Calculated properties

We ran r2SCAN on BaZnO2 (barium zincate) [Pna21] (remark: signs depend on the cell's orientation) and found that its ionic part of the EO coefficient r33 is -6.18 pm/V, its ionic part of the EO coefficient r23 is 2.55 pm/V, its ionic part of the EO coefficient r13 is 2.14 pm/V, its ionic part of the EO coefficient r51 is 1.84 pm/V and its ionic part of the EO coefficient r42 is 1.55 pm/V.

We ran r2SCAN on Cu2TeS3 [Cc] (remark: signs depend on the cell's orientation) and found that its ionic part of the EO coefficient r33 is 6.17 pm/V, its ionic part of the EO coefficient r11 is 0.77 pm/V, its ionic part of the EO coefficient r62 is 1.78 pm/V, its ionic part of the EO coefficient r42 is 1.69 pm/V, its ionic part of the EO coefficient r31 is -1.24 pm/V and its ionic part of the EO coefficient r21 is 0.39 pm/V.

We ran r2SCAN on Ca2AgBiS4 [Fmm2] (remark: signs depend on the cell's orientation) and found that its ionic part of the EO coefficient r51 is 47.6 pm/V, its ionic part of the EO coefficient r33 is 39.3 pm/V, its ionic part of the EO coefficient r13 is 28.1 pm/V, its ionic part of the EO coefficient r23 is 3.30 pm/V and its ionic part of the EO coefficient r42 is 1.19 pm/V.

We ran r2SCAN on B2AsP [I-42d] (remark: signs depend on the cell's orientation) and found that its ionic part of the EO coefficient r63 is 0.16 pm/V and its ionic part of the EO coefficient r41 is 0.17 pm/V.